First-principles data

At the r2SCAN level, Sr<sub>7</sub>Zr(BO<sub>3</sub>)<sub>6</sub> (R-3) shows a r2SCAN band gap without spin-orbit coupling of 4.68 eV. According to r2SCAN, KAsOF<sub>4</sub> (P2<sub>1</sub>/c) has a 2p orbital population per O atom (occupied states) of 4.9, a centre of gravity of the occupied O 2p states with respect to the top of the valence band of -1.80 eV, a 2p orbital population per F atom (occupied states) of 5.6 and a centre of gravity of the occupied F 2p states with respect to the top of the valence band of -2.96 eV. According to r2SCAN+rVV10 shifted to the HSE06 gap, CsSnBi (P63mc) has a computed energy difference ΔE (absorption onset minus band gap) of 0.09 eV, a direct absorption onset at α = 10 μm⁻¹ of 1.39 eV, an α at 589 nm (direct transitions only) of 28 per μm and an ideal PCE at 0.5 μm absorber thickness (direct transitions only) of 2.3 %. At the r2SCAN+rVV10 level, BaTa<sub>2</sub>S<sub>6</sub> (C2/m) shows an enthalpy of formation of -1.32 eV atom⁻¹. According to HSE06, SiN<sub>2</sub> (Pa-3) has a computed energy band gap of 6.73 eV. At the r2SCAN level, NiUS3 (Pnma) shows a K<sub>0</sub> of 79 GPa. According to r2SCAN, Ca<sub>5</sub>In<sub>2</sub> (R-3m) has a resistivity–mean free path product along the worst axis of 262 ×10⁻¹⁶ Ω m². At the r2SCAN+rVV10 level, SrYAgCl<sub>6</sub> (P-31c) shows a m<sub>e</sub>* (∥ ab) of 2.5 m_e and an electron effective mass m<sub>e</sub>* along the c direction of 6.4 m_e. At the r2SCAN level, LiCaGdS3 (C2/m) shows an enthalpy of formation of -2.16 eV atom⁻¹. According to r2SCAN+U, GaAlVF<sub>6</sub> (P312) has an electron density-of-states effective mass of 1.6 m_e, an effective density of states for electrons at T = 300 K of 4.9e+19 per cm³, a spacing of the two lowest conduction bands in the spin channel of the CBM of 0.94 eV, an E<sub>CBM</sub>(opposite spin) − E<sub>CBM</sub> of 0.07 eV, an effective mass (holes) of 31 m_e and a density-of-states mass m<sub>d</sub>* for holes of 15 m_e. At the r2SCAN level, Cd2SnGeP4 (I-4) shows an elastic constant C<sub>16</sub> of 0.4 GPa. According to r2SCAN, Y<sub>2</sub>ZnSi<sub>2</sub> (C2/m) has a V<sub>zz</sub>(Zn) of 1.50 ×10²¹ V/m², an asymmetry parameter η of the Zn EFG tensor of 0.18, an absolute value of the nuclear quadrupole coupling constant of zinc of 4.43 MHz and a highest-frequency Zn NQR line of 1.32 MHz.